First-principles data

DFT-r2SCAN run on tetragonal B2CdCsPt4 [I-42m, No. 121], face: (0 0 1) (remark: with most of the surface rearranged) finished: mean specific surface energy of the Wulff polyhedron = 0.71 J/m2, largest {hkl} Wulff area fraction = 36 %, flatness of the Wulff polyhedron = 2.13, Wulff shape elongation = 1, equilibrium morphology sphericity = 0.86, nanoparticle formation energy (size 5 nm) = -0.179 eV per atom
r2SCAN+D4 run on monoclinic SbTe2 [C2/m, No. 12] finished: mean specific surface energy of the Wulff polyhedron = 0.25 J/m2, largest {hkl} Wulff area fraction = 29 %, flatness of the Wulff polyhedron = 1.09, Wulff shape elongation = 1.09, equilibrium morphology sphericity = 0.92, nanoparticle formation energy (size 5 nm) = 0.002 eV per atom
DFT-r2SCAN run on trigonal As6KSi18 [P-31m, No. 162] finished: mean specific surface energy of the Wulff polyhedron = 0.37 J/m2, largest {hkl} Wulff area fraction = 69 %, flatness of the Wulff polyhedron = 4.42, Wulff shape elongation = 1, equilibrium morphology sphericity = 0.64, nanoparticle formation energy (size 5 nm) = 0.018 eV per atom
r2SCAN+rVV10 run on tetragonal GeHgLi2Te4 [I-42m, No. 121] (remark: with most of the surface rearranged) finished: mean specific surface energy of the Wulff polyhedron = 0.31 J/m2, largest {hkl} Wulff area fraction = 79 %, flatness of the Wulff polyhedron = 1.13, Wulff shape elongation = 1, equilibrium morphology sphericity = 0.89, nanoparticle formation energy (size 5 nm) = -0.411 eV per atom
DFT-r2SCAN run on tetragonal Ba6O13Zr4 [P4/mmm, No. 123] finished: mean specific surface energy of the Wulff polyhedron = 0.64 J/m2, largest {hkl} Wulff area fraction = 58 %, flatness of the Wulff polyhedron = 2.64, Wulff shape elongation = 1, nanoparticle formation energy (size 5 nm) = -3.245 eV per atom
DFT-r2SCAN run on O2V(R), face: (0 0 1) finished: mean specific surface energy of the Wulff polyhedron = 0.45 J/m2, largest {hkl} Wulff area fraction = 78 %, flatness of the Wulff polyhedron = 1, Wulff shape elongation = 3.02, equilibrium morphology sphericity = 0.76, nanoparticle formation energy (size 5 nm) = -2.581 eV per atom
r2SCAN+rVV10 run on Ba(O2)2 [R-3m] finished: mean specific surface energy of the Wulff polyhedron = 0.38 J/m2, largest {hkl} Wulff area fraction = 50 %, flatness of the Wulff polyhedron = 1.35, Wulff shape elongation = 1, equilibrium morphology sphericity = 0.86, nanoparticle formation energy (size 5 nm) = -1.259 eV per atom
DFT-PBEsol run on monoclinic O2Ti [C2/m, No. 12] finished: mean specific surface energy of the Wulff polyhedron = 0.57 J/m2, largest {hkl} Wulff area fraction = 49 %, flatness of the Wulff polyhedron = 1.8, Wulff shape elongation = 1.25, equilibrium morphology sphericity = 0.79, nanoparticle formation energy (size 5 nm) = -3.039 eV per atom; vs experiment: O2Ti (rutile, P42/mnm): mean surface energy 2.2 J/m² (surface enthalpy)
r2SCAN+rVV10 run on monoclinic NSb3Th [P21/m, No. 11] finished: mean specific surface energy of the Wulff polyhedron = 0.62 J/m2, largest {hkl} Wulff area fraction = 25 %, flatness of the Wulff polyhedron = 1.56, Wulff shape elongation = 1.03, equilibrium morphology sphericity = 0.88, nanoparticle formation energy (size 5 nm) = -0.720 eV per atom
DFT-r2SCAN run on trigonal GaNbO6Zr [P321, No. 150] (remark: with most of the surface rearranged) finished: mean specific surface energy of the Wulff polyhedron = 1.27 J/m2, flatness of the Wulff polyhedron = 1, equilibrium morphology sphericity = 0.95, nanoparticle formation energy (size 5 nm) = -2.798 eV per atom
r2SCAN+U+rVV10 run on Ba11Ti8O26(O2) [Pmmm] finished: mean specific surface energy of the Wulff polyhedron = 0.72 J/m2, largest {hkl} Wulff area fraction = 59 %
DFT-r2SCAN run on Cs2Ba3W3Re2O20 [I41/a] finished: mean specific surface energy of the Wulff polyhedron = 0.24 J/m2, largest {hkl} Wulff area fraction = 56 %, flatness of the Wulff polyhedron = 3.06, Wulff shape elongation = 1, equilibrium morphology sphericity = 0.76, nanoparticle formation energy (size 5 nm) = -2.486 eV per atom
DFT-r2SCAN run on tetragonal Fe2TcTl [I4/mmm, No. 139] finished: mean specific surface energy of the Wulff polyhedron = 0.91 J/m2, largest {hkl} Wulff area fraction = 60 %, flatness of the Wulff polyhedron = 2.83, Wulff shape elongation = 1, nanoparticle formation energy (size 5 nm) = 0.354 eV per atom
r2SCAN+rVV10 run on Rb2MgSnSe2S2 [P-421m] finished: mean specific surface energy of the Wulff polyhedron = 0.38 J/m2, largest {hkl} Wulff area fraction = 49 %, flatness of the Wulff polyhedron = 1, Wulff shape elongation = 1.99, equilibrium morphology sphericity = 0.87, nanoparticle formation energy (size 5 nm) = -1.120 eV per atom
r2SCAN+U run on tetragonal BaCu2O4 [P4/mbm, No. 127] finished: mean specific surface energy of the Wulff polyhedron = 0.51 J/m2, largest {hkl} Wulff area fraction = 85 %, flatness of the Wulff polyhedron = 1, Wulff shape elongation = 3.34, nanoparticle formation energy (size 5 nm) = -1.272 eV per atom
DFT-r2SCAN run on tetragonal GeN25Sc27 [P4mm, No. 99] finished: mean specific surface energy of the Wulff polyhedron = 1.06 J/m2, largest {hkl} Wulff area fraction = 52 %, flatness of the Wulff polyhedron = 1.8, Wulff shape elongation = 1, equilibrium morphology sphericity = 0.77, nanoparticle formation energy (size 5 nm) = -1.946 eV per atom
DFT-r2SCAN run on tetragonal In2Ni12TaTe2 [I4mm, No. 107] finished: mean specific surface energy of the Wulff polyhedron = 0.73 J/m2, largest {hkl} Wulff area fraction = 71 %, flatness of the Wulff polyhedron = 4.92, Wulff shape elongation = 1, equilibrium morphology sphericity = 0.63, nanoparticle formation energy (size 5 nm) = -0.052 eV per atom
DFT-r2SCAN run on tetragonal Be3Ni9Si4 [P4/mmm, No. 123] finished: mean specific surface energy of the Wulff polyhedron = 1.83 J/m2, flatness of the Wulff polyhedron = 1.04, Wulff shape elongation = 1, equilibrium morphology sphericity = 0.91, nanoparticle formation energy (size 5 nm) = -0.339 eV per atom
r2SCAN+rVV10 run on triclinic CsS5Se4 [P-1, No. 2] finished: mean specific surface energy of the Wulff polyhedron = 0.17 J/m2, largest {hkl} Wulff area fraction = 23 %, flatness of the Wulff polyhedron = 1.44, Wulff shape elongation = 1.06, equilibrium morphology sphericity = 0.89, nanoparticle formation energy (size 5 nm) = -0.198 eV per atom
DFT-r2SCAN run on monoclinic CHf7O16 [P21, No. 4] finished: mean specific surface energy of the Wulff polyhedron = 0.70 J/m2, largest {hkl} Wulff area fraction = 63 %, Wulff shape elongation = 1.02
DFT-r2SCAN run on tetragonal PdPt4SbSi [P4/mmm, No. 123] finished: mean specific surface energy of the Wulff polyhedron = 1.32 J/m2, largest {hkl} Wulff area fraction = 28 %, flatness of the Wulff polyhedron = 1.34, Wulff shape elongation = 1, equilibrium morphology sphericity = 0.95, nanoparticle formation energy (size 5 nm) = -0.335 eV per atom
r2SCAN+rVV10 run on tetragonal MgNa2Se4Sn [I-42m, No. 121] finished: mean specific surface energy of the Wulff polyhedron = 0.37 J/m2, largest {hkl} Wulff area fraction = 38 %, flatness of the Wulff polyhedron = 1, Wulff shape elongation = 2.23, equilibrium morphology sphericity = 0.86, nanoparticle formation energy (size 5 nm) = -0.969 eV per atom
DFT-r2SCAN run on hexagonal CdNb2P2S2Ta [P-6m2, No. 187] finished: mean specific surface energy of the Wulff polyhedron = 0.64 J/m2, largest {hkl} Wulff area fraction = 71 %, flatness of the Wulff polyhedron = 4.78, Wulff shape elongation = 1, equilibrium morphology sphericity = 0.63, nanoparticle formation energy (size 5 nm) = -0.871 eV per atom
DFT-r2SCAN run on cubic Ga3In2La3O12 [Ia-3d, No. 230] finished: mean specific surface energy of the Wulff polyhedron = 1.39 J/m2, flatness of the Wulff polyhedron = 1, Wulff shape elongation = 1, nanoparticle formation energy (size 5 nm) = -2.560 eV per atom